Computed values

formula	case	functional	remark	thermochemical threshold at 0 K [eV]
the gas-phase dissociative electron attachment e⁻ + Ir(NH3) → Ir⁻ + NH3	-	CCSD(T)//ωB97X-D3(BJ)	not checked against measurements	-0.60
gas-phase dissociative ionization e⁻ + PCl2(OSiMe3) → PCl(OSiMe3) + Cl⁺ + 2 e⁻	-	r2SCAN-D4//ωB97X-D3(BJ)	not checked against measurements	16.52
gas-phase dissociative ionization e⁻ + AlCl2(dmae) → AlCl2⁺ + dmae + 2 e⁻	dmae: 2-dimethylaminoethoxo	ωB97M-V//ωB97X-D3(BJ)	not checked against measurements	13.93
gas-phase dissociative electron attachment e⁻ + In(OEt) → In + OEt⁻	-	ωB97M-V//ωB97X-D3(BJ)	not checked against measurements	1.78
the gas-phase dissociative ionization e⁻ + SiMe(OMe) → SiMe + OCH3⁺ (rearranged) + 2 e⁻	-	ωB97M-V//ωB97X-D3(BJ)	not checked against measurements	11.91
gas-phase ion-pair formation e⁻ + Ge2H4 → GeH2⁺ (as loosely held pieces) + GeH2⁻ + e⁻	parent molecule: digermene	CCSD(T)//ωB97X-D3(BJ)	not checked against measurements	9.73
gas-phase dissociative ionization e⁻ + SiMe2(tBu) → SiMe2⁺ + tBu + 2 e⁻	-	CCSD(T)//ωB97X-D3(BJ)	not checked against measurements	10.16
gas-phase dissociative ionization e⁻ + Ga(NEt2)3 → Ga(NEt2)2 + NEt2⁺ (rearranged) + 2 e⁻	-	B2GP-PLYP-D3(BJ)//ωB97X-D3(BJ)	not checked against measurements	8.30
gas-phase dissociative ionization e⁻ + BCl2(NMe2) → BCl2 + NMe2⁺ + 2 e⁻	-	CCSD(T)//ωB97X-D3(BJ)	not checked against measurements; a ground state's spin is unsure; the ion is taken intact, though it has a lower isomer	14.34
gas-phase DEA reaction WClBr + e⁻ → WBr⁻ + Cl	-	r2SCAN-D4//ωB97X-D3(BJ)	not checked against measurements; a ground state's spin is unsure	3.21
the gas-phase dissociative electron attachment e⁻ + tBuI → tBu⁻ + I	parent molecule: tert-butyl iodide	r2SCAN-D4//ωB97X-D3(BJ)	not checked against measurements	2.30
gas-phase dissociative electron attachment e⁻ + AlH2(OMe) → AlH2 + OCH3⁻	-	PBE0-D3(BJ)//ωB97X-D3(BJ)	not checked against measurements	3.26